DFT results

[r2SCAN+rVV10] cubic Ir(100)/tetragonal Cu₂ZnGeTe₄(001) stack (remark: this method failed a lab check: work of separation): work of separation = 2.82 J/m²
[r2SCAN+rVV10] orthorhombic Ca₃GeO(121)/cubic Mg₂Sn(110) stack: work of separation = 1.17 J/m², shortest distance across = 2.76 Å, interface dipole = -1.57 eV
[r2SCAN+rVV10] cubic LaMg₃(100)/rhombohedral AgInO₂(011̄2) stack (remark: this method failed a lab check: work of separation): work of separation = 3.16 J/m²
[r2SCAN+rVV10] Pm-3m ScPd3(100) on Fm-3m VN(100): work of separation = 2.90 J/m², shortest distance across = 2.08 Å, contact potential = 0.284 eV